First-principles data

r2SCAN run on NaNiSi2O6 (C2/c) finished: density = 3.83 g/cm³, cohesive energy of the solid = 5.55 eV atom⁻¹
r2SCAN run on Ti47BeGe48 (Pm) finished: density = 6.23 g/cm³, energy above the convex hull of competing phases = 54 meV per atom, cohesive energy of the solid = 4.87 eV atom⁻¹, density of states at the Fermi energy = 0.29 per eV per atom
r2SCAN run on CdZn3O4 (Cmcm) finished: density = 5.78 g/cm³, energy above the convex hull of competing phases = 55 meV per atom, cohesive energy of the solid = 3.57 eV atom⁻¹
r2SCAN run on Sr3PtZr2O9 (P21/c) finished: density = 6.51 g/cm³, energy above the convex hull of competing phases = -10 meV per atom, cohesive energy of the solid = 6.19 eV atom⁻¹